DFT results

We ran rev-vdW-DF2 on an individual Zr adatom on the bare Ta-terminated (0001) face of θ-phase TaN (remark: the same calculation in r2SCAN+rVV10 missed its lab check on barriers) and found that its adatom migration barrier for hopping in the most favourable direction is 0.197 eV.
We ran r2SCAN+rVV10 on the reaction O-H* + BH3 → O-BH2* + H2 (first ligand exchange) on monoclinic HfO₂(1̄11) bearing 2.3 terminal OH and 2.3 bridging OH per nm² (hydroxylated) (lateral cell size 1.31 nm²) and found that its highest occupied orbital energy E_HOMO of the unreacted slab (vacuum level at zero) is -7.02 eV and its energy of the slab's lowest unoccupied state relative to the vacuum level before reaction is -2.18 eV.
When an ordered monolayer of the alcohol C12H26O (R-OH → RO* + ½ H2, R = dodecyl) on adsorbate-free Ta(110) surface (molecules packed at 5.21 per nm², 2 to a cell) is calculated with rev-vdW-DF2 (remark: this kind of calculation missed its lab check; such tilts were far too large), the mean polar angle of the tail axes w.r.t. the surface normal is 24 degrees.
We ran DFT (PBEsol) on the band of the twist of CH2 bonded to C and N (mixed with the wag of CH2 bonded to C and N; the higher in wavenumber of 2 such; one mode per cell) at the reacting site before the step O-SiH2(NEt2)* + H2O → O-SiH2(OH)* + HNEt2 (earlier: SiH2(NEt2)2 binds at O-H and loses NEt2 as HNEt2) on amorphous InGaZnO₄ surface with 6.9 OH groups per nm² (A_cell = 1.2 nm²) (remark: such values missed their lab check in r2SCAN+rVV10; one small patch, and a learned potential made the glass) and found that its wave number (harmonic) is 1300 cm-1.